Al3PO7 [R3m, no. 160], neutral vacancy on the O sublattice (2-fold site), 33-atom cell, from the pure elements
functional: HSE
remark: doubtful: two programs disagree under PBEsol
formation energy: 4.96 eV

La2AgP2O [C2/m, no. 12], (110) surface, 8.0 Å film
functional: HSE
calculated smallest direct gap: 1.331 eV

RhCo3Ni2 [P3m1], (11-20) surface, 6.3 Å film
functional: GGA-PBEsol
work function: 4.57 eV

Fe-Al compound Fe2Al [I4_1/amd, no. 141]
functional: PET-OMat-S (machine-learned potential)
volume: 12.3 Å³/atom

tin germanide (Sn3Ge4) [C2/m, no. 12]
functional: MACE-MPA-0 (machine-learned potential)
formation energy: 0.05 eV/atom

Ni-Ag-Al compound Ni2AgAl3 [P3m1, no. 156], (11-20) surface, 5.6 Å film
functional: HSE
calculated band gap: 0.00 eV

Ta2WCN2 [P3m1, no. 156], neutral vacancy on the N sublattice (next to 3 Ta and 3 W), 24-atom cell
functional: r²SCAN
mean outward shift of the defect site's first shell of neighbours: 0.003 Å
largest shift of a host atom: 0.028 Å

Al6PAs5 [P-4m2], neutral As vacancy (site 1 of 3), 48-atom cell
functional: DFT-LDA
remark: doubtful
net spin moment of the cell: 0.926 μB

GeSi2 [Pm, no. 6], Sb substituting for Si (site 4 of 8), 1 in 16
functional: optB88-vdW
remark: doubtful
substitution energy: 1.10 eV

cesium platinum nickel selenide (Cs2Pt2NiSe4) [Fmmm, no. 69], neutral Cu in an interstitial position, 36-atom cell, from the pure elements
functional: PET-OMat-S (machine-learned potential)
formation energy: 1.58 eV

hafnium zirconium copper silicide (HfZrCuSi4), (001)-cut slab, about 7 Å thick (on the ordered crystal's own axes)
functional: GGA-PBEsol
work function: 4.37 eV

Mn-Fe-Ni compound MnFeNi2 [R3m, no. 160]
functional: optPBE-vdW
remark: doubtful
net magnetic moment: 0.09 μB/atom